Computed values

low-density a-InGaZnO4 model with ρ = 5.53 g·cm⁻³, Zn atom (bonded to 5 O; 3.37 Å from the defect) at interstitial H (charge -1; as H on metal; nearest metals In at 1.8 Å, In at 2.0 Å, In at 3.3 Å, Zn at 3.4 Å and Ga at 3.4 Å); DFT (r2SCAN) (remark: not checked against measurements; a learned potential made the glass; usually not the lowest form at this charge; without the cell's charged background, about 0.2 eV higher per unit of positive charge; with the core hole its sign may differ); Zn 1s binding energy shift without final-state effects, relative to the Zn average in the defect-free film: -0.33 eV; initial-state Zn 1s core-level binding energy shift relative to the same atom in the defect-free structure: -0.06 eV
interstitial H near the interface of Al2O3 on Al0.25Ga0.75N(0001), 5.0 Å into the amorphous Al2O3 from interface 1, the Ga face, (0001), of Al0.25Ga0.75N against Al2O3, bonded to 1 O at charge +1, bonded to 2 Al at charge -1; hybrid DFT (HSE06) (remark: one site in one model; shallow levels aren't counted; its depth differs with its charge); q(EF = E_VBM), Al0.25Ga0.75N: 1 e; favored charge state under n-type-limit conditions, EF = EC of Al0.25Ga0.75N: -1 e